Computed values

PW6B95-D3(BJ)//ωB97X-D3(BJ) predicts that the gas-phase abstraction Al(CH3CH(CH3)O)(CH3)2 + F → Al(CH3CH(CH3)O)(CH2)(CH3) + HF (remark: the same calculation in ωB97M-V missed its lab check on activation energies; the saddle lies below the separated products) has an activation enthalpy at 298 K relative to the separated reactants on the doublet surface of -178.6 kJ mol⁻¹.

harmonic transition-state theory on optB88-vdW//rev-vdW-DF2 predicts that the elementary step CH<sub>3</sub>OH* → CH<sub>3</sub>O* + H* on F-covered Ir(211) with 12.8 preadsorbed F atoms per nm² (periodic surface cell of 1.09 square nanometres) (remark: the same calculation in rev-vdW-DF2 missed its lab check on clean surfaces' barriers; the barrier may be far too high, as the path may not begin at the reactant's lowest pose; any barrier to entering the layer is left out) has a log10 of the reactive sticking probability at 300 °C, assuming no blocking by the layer of -5.3.

optB86b-vdW on r2SCAN geometries predicts that Ca at the Si position (Ca<sub>Si</sub>) in hexagonal NbSi<sub>2</sub> in P6<sub>2</sub>22 (remark: not checked against measurements) has a solution energy of Ca relative to bulk Ca and bulk Si of 3.01 eV.

DFT-r2SCAN gives a complex of Cl at the O position and Ta at the Zr position (Cl<sub>O</sub>–Ta<sub>Zr</sub>) in monoclinic ZrO<sub>2</sub> (charge-state-specific ground-state geometry) (remark: one charge would lose its carrier to a band; not checked against measurements) a (0/-2) level relative to the valence band maximum of 4.27 eV, a pressure coefficient of the (0/-2) transition level relative to the valence band maximum of 25 meV/GPa and a d[E<sub>C</sub> − ε(0/-2)]/dP of -25 meV/GPa.

PBEsol ΔSCF on r2SCAN+rVV10 geometries gives a Cl atom (bonded to Ta) of intact adsorbed TaCl5 on distorted, bare (100) slab of cubic TaN (adsorbate coverage of 0.65 per nm²) (remark: not checked against measurements; the thin slab distorts; the surface is metastable, as it has a lower form; the slab is probably too thin, so it may be 0.4 eV off; a charge-transfer final state, so the main line may lie higher) a ΔE<sub>B</sub>(Cl 2p3/2) + Φ(adsorbate-free surface), relative to the average over 5 Cl bonded to Ta in gaseous TaCl<sub>5</sub> of -4.65 eV.

HISS predicts that a regular Si-Si bond with added H and OH near the interface of SiO2 on Si(001) (model 3) (depth in Si = 1.6 Å, relative to interface 1) (remark: one site in one model; shallow levels aren't counted; a lower structure may be missing; its depth differs with its charge) has an equilibrium charge state at E<sub>F</sub> = E<sub>VBM</sub> of Si of 2 e and a q at E<sub>F</sub> = E<sub>CBM</sub> of Si of 0.00 e.

LAK ΔSCF on r2SCAN geometries predicts that the amorphous form of In<sub>2</sub>O<sub>3</sub> (pristine, quenched model 5) (remark: such values missed their lab check; a learned potential made the glass) has a Δ(ΔBE) vs. crystalline In<sub>2</sub>O<sub>3</sub> (mean O 1s BE minus mean In 3d BE) of -0.15 eV.

HSE06 on r2SCAN+rVV10 geometries predicts that t-HfO<sub>2</sub>:Gd (P42/nmc) with 6.25% Gd on the cation sublattice and 1.56% charge-compensating V_O on the O sublattice (polar-phase (001) in-plane lattice, ε<sub>∥</sub> = +3%, this phase in its lowest-energy epitaxial orientation, single quasirandom Hf<sub>30</sub>Gd<sub>2</sub>O<sub>63</sub> supercell) (remark: the same calculation in r2SCAN+rVV10 missed its lab check; the tetragonal cell is distorted, and is tetragonal only on average) has an energy relative to the polar orthorhombic Pca2_1 film of -17.7 meV per formula unit.

HSE06 ΔSCF on r2SCAN+rVV10 geometries predicts that a surface Al atom (bonded to 3 O, and to S of the adsorbate; 0.4 Å above the adsorbate-free surface's top heavy atom) beside adsorbed atomic S on clean α-Al<sub>2</sub>O<sub>3</sub>(0001) (adsorbate coverage of 0.73 per nm²) (remark: its lab check passed, but had no case like this) has an aluminum 2p3/2 core-electron binding energy shift (ΔCEBE) from the same level in the substrate of 0.22 eV.

LC-ωPBE-D3(BJ)/SMD//B3LYP-D4 predicts that the conversion of CH<sub>3</sub>C(O)OOH and SiH<sub>2</sub>(OH)(SiH<sub>3</sub>) to CH<sub>3</sub>COOH and SiH(OH)<sub>2</sub>(SiH<sub>3</sub>) in an aqueous medium (undissociated solutes at 1 mol L⁻¹ in pure water, no explicit solvent molecules) (remark: checked against only a few measurements) has a G(products) − G(reactants) at 25 °C of -440.6 kJ mol⁻¹.

RPBE-D3(0) on r2SCAN+rVV10 geometries predicts that an isolated N<sub>2</sub> molecule on free-standing monolayer 1H-WS<sub>2</sub> with two missing S atoms, one from each face and as near each other as the lattice allows (remark: r2SCAN+rVV10 missed its lab check on the few such cases measured; one such state, which may not be the lowest) has a dissociative chemisorption energy with respect to the gas-phase reference of -1.83 eV.

harmonic transition-state theory on rev-vdW-DF2 gives the reaction Al(CH3)2Cl* → Al(CH3)2* + Cl* on Al-terminated Al3Ta(110) precovered with 15.1 F per nm² (1.4 nm² cell) (remark: this method missed its lab check on clean surfaces' barriers; the layer has a lower arrangement that the search missed; the surface itself rearranges; counts from the reactant's rearranged layer; the search may have missed a lower arrangement of the layer; may include a further rebuilding of the surface; any barrier to entering the layer is left out; may be too fast, as any rise to the separated fragments isn't counted) a log10 of the reactive sticking probability at 300 °C, assuming no blocking by the layer of 0.0.